Computed values

Q: What does r2SCAN+rVV10 give for Li3Sb4O12 in P-1?
A: The formation energy is -1.7 eV/atom.

Task: estimate the r2SCAN+rVV10 result for Al3 As1 S3 in P3m1.
Answer: magnetic moment 0.0 μB/atom